DFT results

formula  space group  system  theory  remark  result
Pb5ZnS5Te  Cm  -  PET-OMat-S (machine-learned potential)  without LO-TO splitting  highest zone-center phonon 296 cm⁻¹
GaBP2  No. 115  -0.5% [001] uniaxial strain  r2SCAN  -  lowest optical phonon at the zone centre (negative if imaginary) 183.3 cm⁻¹; mean lattice thermal conductivity at 300 K 82.31 W/(m K); lattice thermal conductivity across the c axis at 300 K 90.39 W/(m K); lattice thermal conductivity along the c axis at 300 K 66.17 W/(m K); mean lattice thermal conductivity at 300 K with a single isotope of each element 89.64 W/(m K)
NbPtSe4  No. 10  -  HSE06+D3(BJ)  without LO-TO splitting  highest zone-center phonon 268 cm⁻¹
AlScN2  No. 115  +1% (001) biaxial strain  WC  -  energy relative to the unstrained cell 1.261 meV/atom; mean in-plane stress, positive in tension 1.553 GPa
Zn4MgS3Te2  No. 44  +2% [100] uniaxial strain  r2SCAN  -  longest distance from Te to its first shell of neighbours 2.739 Å; mean transverse strain -0.586 %
Al3In2As2Sb3  No. 160  -4.5% (0001) biaxial strain  r2SCAN  -  volume 27 Å³ per atom
Zn2Cd2STe2Se  No. 6  -  r2SCAN  -  volume 28 Å³ per atom
LiAs3O8  C2/m  -  HSE06  -  calculated band gap 3.5 eV
GaPtHfLi  No. 216  -  evGW@r²SCAN  -  calculated band gap 1.9 eV
BiRuSe  No. 14  -  PBEsol  doubtful  mean electronic relative permittivity 29.47; mean lattice thermal conductivity at 300 K 12.10 W/(m K); mean lattice thermal conductivity at 300 K with a single isotope of each element 12.31 W/(m K); long-wavelength refractive index (mean over directions) 5.429
Fe2KIO6  No. 146  -  PBEsol  -  calculated smallest direct gap 1.081 eV
ErOF  No. 129  -  r2SCAN  -  magnetic moment 1.0 μB per atom